XeC2O4F2 in C2/m, No. 12 (-4.5% biaxial strain parallel to (100)) was studied in rMS-RPBEl (remark: doubtful), where its directional harmonic mean hole mass ⟨1/mh*⟩⁻¹ equals 3.568 m₀.

Within r2SCAN+D4+SOC, C2N2O2Se in Pnma (at 1 GPa) is found to have a directional harmonic mean hole mass ⟨1/mh*⟩⁻¹ of 4.681 m₀.

Within r2SCAN+D3(BJ), C8H20Cl4Se2Sn in P2_1/c, No. 14 (external pressure of 0.5 GPa) is found to have a directional harmonic mean hole mass ⟨1/mh*⟩⁻¹ of 2.778 m₀.

Within r²SCAN, ordered MgSe0.25S0.25Te0.5 in P1, No. 1 (remark: doubtful) is found to have a directional harmonic mean hole mass ⟨1/mh*⟩⁻¹ of 0.550 m₀.